DFT results

Within MACE-MPA-0 (machine-learned potential), KLaZrTiO6 [I-4] (remark: doubtful: the cell and its end members may not have kept one structure) is found to have an alloy formation enthalpy from the I4̄2m parent compounds KLaZr₂O₆ and KLaTi₂O₆ of 13.66 meV per atom.